Calculated properties

PBEsol predicts that the point defect Ti(Mg)^× in ilmenite MgTiO3 (40-atom cell) has a total magnetization of the cell of 1.999 μB and a maximum local spin moment of 0.673 μB.
r2SCAN predicts that L11 AgSbTe2 has an electronic density of states near the Fermi level (within about 0.4 eV) of 0.193 states/eV per atom.